DFT (PBEsol) predicts that the band of the O-H stretch of weakly hydrogen-bonded OH bonded to Hf and Si (one mode per cell) at the reacting site after the step Ga-O-H* + HfCl4 → Ga-O-HfCl3* + HCl (earlier: GaMe3 binds at O-H and loses Me as CH4, then H2O replaces the grafted group's Me with OH, releasing CH4 (twice)) on α-cristobalite SiO2(101) surface with 4.9 single silanol groups per nm² (cell area 1.6 nm²) (remark: another conformer than in r2SCAN+rVV10; the product may have lower forms) has an avg. bond length (stretching bonds) of 0.992 Å.
r2SCAN+rVV10 gives the band of the Si-H stretch of SiH bonded to Ge and two Si (one mode per cell) at the reacting site after the step SiH2* → SiH* + H* (bridging neighbouring atoms of two dimers in one row (Ge and Ge)) on Si(001)-2×1 without spectator adsorbates (cell area 2.4 nm²) (remark: the product may have lower forms) an avg. bond length (stretching bonds) of 1.492 Å and a Cartesian spring constant between the bonded atoms along the internuclear axis of 16.2 eV/Å².
DFT (PBEsol) gives the band of the Si-H stretch of SiH bonded to three C (the higher in wavenumber of 2 such; 2 modes per cell) beside the reacting site before the step SiH4(g) → SiH3* + H* (at two bonded surface atoms (bare Si and bare C)) on otherwise hydrogen-covered (11-20) face of 4H-SiC (cell area 1.1 nm²) an avg. bond length (stretching bonds) of 1.500 Å.
DFT (PBEsol) gives the band of the symmetric Mo-O stretch of O bonded to Hf and Mo (one mode per cell) at the reacting site after the step O-H* + MoO2Cl2 → O-MoO2Cl* + HCl on hydroxylated (-111) surface of monoclinic HfO2 with 2.3 terminal OH/nm² and 2.3 bridging OH/nm² (cell area 1.3 nm²) (remark: the product may have lower forms) an avg. bond length (stretching bonds) of 1.763 Å.
rev-vdW-DF2 predicts that the band of the symmetric C-H stretch of CH3 bonded to Al and Rh (one mode per cell) at the reacting site after the step AlMe3 → AlMe2* + Me* on adsorbate-free Rh(111) (cell area 1.0 nm²) (remark: the product may have lower forms) has an avg. bond length (stretching bonds) of 1.107 Å.
r2SCAN+rVV10 predicts that the band of the O-H stretch of hydrogen-bonded OH bonded to two Al (the lower in wavenumber of 2 such; one mode per cell) at the reacting site before the step O-SiMe3* + AlMe3 → O-AlMe2* + SiMe4 (earlier: SiMe3(NMe2) binds at O-H and loses NMe2 as HNMe2) on hydroxylated α-Al2O3(0001) with a bridging OH density of 15.3 nm⁻² (cell area 1.4 nm²) has an avg. bond length (stretching bonds) of 0.973 Å, a Cartesian spring constant between the bonded atoms along the internuclear axis of 44.0 eV/Å² and a hydrogen-bonded H···O separation of 2.09 Å.
r2SCAN+rVV10 predicts that the band of the Mo-O stretch of O bonded to C and Mo (one mode per cell) at the reacting site after the step W(CO)6 → W(CO)5* + CO* on adsorbate-free Mo(110) (cell area 1.1 nm²) (remark: the product may have lower forms) has an avg. bond length (stretching bonds) of 2.107 Å, a Cartesian spring constant between the bonded atoms along the internuclear axis of 7.3 eV/Å² and a weight of the assigned motion in the band of 15 %.
DFT (PBEsol) gives the band of the antisymmetric C-H stretch of CH2 bonded to two C (one mode per cell) at the reacting site after the step Ru(chd)(CO)3 → Ru(chd)(CO)2* + CO (chd = 1,3-cyclohexadiene) on β-Si3N4(0001) with 6.0 NH2 and 6.0 NH per nm² (1.5 nm² cell) (remark: the product may have lower forms) an avg. bond length (stretching bonds) of 1.107 Å.
r2SCAN+rVV10 gives the band of the Al-O stretch of OH bonded to Al (mixed with the bend of OH bonded to Al; motion of the slab's own bonds; the higher in wavenumber of 2 such; 2 modes per cell) on AlN(0001) with 0.75 ML OH and 0.25 ML H2O on the top-layer Al atoms (cell area 1.0 nm²) (remark: the slab has an unscreened polarization field) an avg. bond length (stretching bonds) of 1.758 Å.
r2SCAN+rVV10 predicts that the band of the antisymmetric Zn-O stretch of O bonded to two Zn and Zr (one mode per cell) at the reacting site before the step O-ZrCl3* + H2O → O-ZrCl2(OH)* + HCl (earlier: ZrCl4 binds at O-H and loses Cl as HCl) on amorphous InGaZnO4 with 6.9 OH per nm² (1.2 nm² cell) (remark: one small patch, and a learned potential made the glass; other bonds also changed, which the equation doesn't show) has an avg. bond length (stretching bonds) of 1.990 Å and a Cartesian spring constant between the bonded atoms along the internuclear axis of 4.8 eV/Å².
DFT (PBEsol) predicts that the band of the symmetric Si-C stretch of CH3 bonded to Si (one mode per cell) at the reacting site after the step SiMe3(NMe2) → SiMe3* + NMe2* on clean β-Ga2O3(010) surface (cell area 1.4 nm²) (remark: the product may have lower forms) has an avg. bond length (stretching bonds) of 1.871 Å.
r2SCAN+rVV10 gives the band of the symmetric C-H stretch of CH3 bonded to N (2 modes per cell) at the reacting site after the step SiMe3(NMe2) → SiMe3* + NMe2* on adsorbate-free Ag(111) (cell area 1.2 nm²) (remark: the product may have lower forms) an avg. bond length (stretching bonds) of 1.102 Å and a Cartesian spring constant between the bonded atoms along the internuclear axis of 26.8 eV/Å².
r2SCAN+rVV10 predicts that the band of the symmetric C-H stretch of CH3 bonded to N (one mode per cell) at the reacting site after the step SiMe3(NMe2) → SiMe3* + NMe2* on bare hexagonal La2O3(0001) (1.2 nm² cell) (remark: the product may have lower forms) has an avg. bond length (stretching bonds) of 1.104 Å and a Cartesian spring constant between the bonded atoms along the internuclear axis of 26.5 eV/Å².
r2SCAN+rVV10 gives the band of the antisymmetric B-H stretch of BH2 bonded to Ge (one mode per cell) at the reacting site after the step BH3(g) → BH2* + H* (at two bonded surface atoms (bare Ge and bare Ge)) on H-terminated Ge(110) (apart from the reaction site) (cell area 1.4 nm²) (remark: the product may have lower forms) an avg. bond length (stretching bonds) of 1.191 Å and a Cartesian spring constant between the bonded atoms along the internuclear axis of 22.5 eV/Å².
DFT (PBEsol) predicts that the band of the symmetric N-C stretch of CH3 bonded to N (5 modes per cell) at the reacting site after the step Ta(NMe2)5 → Ta(NMe2)4* + NMe2* on bare Ru(0001) (1.0 nm² cell) (remark: another conformer than in r2SCAN+rVV10; the product may have lower forms) has an avg. bond length (stretching bonds) of 1.452 Å.
rev-vdW-DF2 predicts that the band of the antisymmetric N-C stretch of CH3 bonded to N (mixed with the rock of CH3 bonded to N; one mode per cell) at the reacting site after the step SiMe3(NMe2) → SiMe3* + NMe2* on adsorbate-free Cu(100) (cell area 1.0 nm²) (remark: the product may have lower forms) has an avg. bond length (stretching bonds) of 1.468 Å.
rev-vdW-DF2 gives the band of the Ir-Si stretch of Si bonded to three C and Ir (mixed with the skeletal bend at Si bonded to three C and Ir; one mode per cell) at the reacting site before the step SiMe3* → SiMe2* + Me* (earlier: SiMe3(NMe2) dissociates at its bond to NMe2) on adsorbate-free Ir(111) (cell area 1.0 nm²) an avg. bond length (stretching bonds) of 2.434 Å.